We ran RPBE on SiC in F-43m (in shear on (110) along [001], other stresses relaxed) (remark: the same calculation in r2SCAN missed its lab check) and found that its theoretical shear strength at the first true-stress peak is 49.2 GPa.